DFT results

AgZnPS2O2 (C2) was studied in SevenNet-l3i5 (machine-learned potential), where its volume equals 19 Å³ per atom.

Within DFT (r2SCAN), Ni substituting for Cu (next to 6 Co and 6 Cu) in Co2Ag3Cu3 (R-3m) (16.7% Ni) is found to have a density of states within about 0.4 eV of the Fermi level of 0.550 states/eV per atom, a spin polarisation near the Fermi level of -51.35 % and a largest spin moment on one atom of 2.052 μB.

Within HISS, the (110) surface of Pt3Ni7 (Pmm2) (8.4 Å thick film) (remark: doubtful: the cells may be in different spin or electronic states, so their differences needn't come from the stated change) is found to have a density of states within about 0.2 eV of the Fermi level of 0.206 states/eV per atom, a spin polarisation near the Fermi level of 3.20 % and a largest spin moment on one atom of 1.486 μB.

Within hybrid DFT (HSE06), a (010) film of GaAlN2 (about 8 Å thick, with In for the outermost Ga) is found to have a calculated smallest direct gap of 2.944 eV.

A neutral P monovacancy (V_{P}) in Ga4N3P (I-42m) (32-atom supercell, elemental reference states) was studied in hybrid DFT (HSE06) (remark: doubtful: it includes the strain energy of another functional's geometry), where its defect formation energy equals 3.2 eV.

Within DFT (r2SCAN), the (010) surface of YTaN2 (Pnma) (6.4 Å thick film) is found to have a work function of 3.3 eV.

A Sb substitutional on Bi (Sb_{Bi}) in La5Cu2Bi (I4/mcm) (substitution level 1/4) was studied in DFT (r2SCAN), where its density of states within about 0.4 eV of the Fermi level equals 1.118 states/eV per atom.

A freestanding sheet of ordered W0.5Mo0.5STe (Pm) (1 layer thick) was studied in r2SCAN+rVV10, where its mean distance to the nearest neighbour equals 2.501 Å, its height between the outermost atoms equals 3.866 Å, its lattice constant a equals 3.346 Å and its lattice constant b equals 5.729 Å.

The (110) surface of HfAuAg (P4/mmm) (5.0 Å film) was studied in DFT-PBEsol, where its surface energy equals 1.3 J/m².

Within DFT-PBEsol, the (11-20) surface of Ti2RhNiSb2 (R3m) (10.5 Å film) is found to have a surface energy of 1.4 J/m².

The (100) surface of ordered In0.4Ga0.6P0.8As0.2 (Imm2) (4.0 Å thick film) was studied in DFT-PBEsol, where its mean distance to the nearest neighbour equals 2.367 Å, its distance between the film's outermost nuclei equals 2.881 Å and its shortest distance between two atoms equals 2.282 Å.

The (11-20) surface of zeta-Ti4N3 (7.4 Å thick film) was studied in hybrid DFT (HSE06) (remark: doubtful: it includes the strain energy of another functional's geometry), where its surface energy equals 2.8 J/m².